Simulation summary

r2SCAN with independent particles and G0W0's gap run on perovskite BaO₃Sn finished: high-frequency dielectric constant ε_∞ in the independent-particle approximation = 3.87, constringence = 29.7, polarization anisotropy of the absorption onset = 0.00 eV, theoretical maximum solar cell efficiency for a film 500 nm thick = 1.3 %, abs. coeff. (285 nm) = 7.57 per μm; vs measured: electronic permittivity = 3.3 (cubic perovskite, single crystal)
r2SCAN run on O₁₃S₄Sr (space group C2/c) finished: electronic contribution to the dielectric constant = 2.37
r2SCAN run on intermetallic ScMgPd₃ (space group I4mm) finished: theoretical electronic band gap = 0.00 eV
r2SCAN+rVV10 run on silver scandium selenide AgScSe₂ (space group P3̄m1) finished: total magnetic moment per atom = 0.00 μ_B/atom